Calculated properties

gas-phase reaction CoCp(CO)(PEt3) → CoCp(CO) + PEt3 by a collision-limit estimate on CCSD(T)//PBE0-D3(BJ) (remark: not checked against measurements; a large T1 diagnostic) → log10 of an upper bound on the high-pressure rate constant in s⁻¹ (200 °C) -1.2, log10 of an upper bound on the high-pressure rate constant in s⁻¹ (300 °C) 2.6, log10 of an upper bound on the high-pressure rate constant in s⁻¹ (400 °C) 5.3
gas-phase reaction Ag(dmap) → Ag + dmap, dmap: 1-dimethylamino-2-propoxo by a collision-limit estimate on ωB97M-V//PBE0-D3(BJ) (remark: not checked against measurements) → log10 of an upper bound on the high-pressure rate constant in s⁻¹ (200 °C) -7.9, log10 of an upper bound on the high-pressure rate constant in s⁻¹ (300 °C) -3.6, log10 of an upper bound on the high-pressure rate constant in s⁻¹ (400 °C) -0.6
gas-phase reaction AsH2(vinyl) → AsH2 + vinyl by a collision-limit estimate on r2SCAN-D4//PBE0-D3(BJ) (remark: not checked against measurements) → log10 of an upper bound on the high-pressure rate constant in s⁻¹ (200 °C) -12.0, log10 of an upper bound on the high-pressure rate constant in s⁻¹ (300 °C) -6.7, log10 of an upper bound on the high-pressure rate constant in s⁻¹ (400 °C) -2.9
the gas-phase reaction [InH]2 → 2 InH by a collision-limit estimate on PBE0-D3(BJ) (remark: not checked against measurements) → log10 of an upper bound on the high-pressure rate constant in s⁻¹ (200 °C) 2.2, log10 of an upper bound on the high-pressure rate constant in s⁻¹ (300 °C) 4.5, log10 of an upper bound on the high-pressure rate constant in s⁻¹ (400 °C) 6.1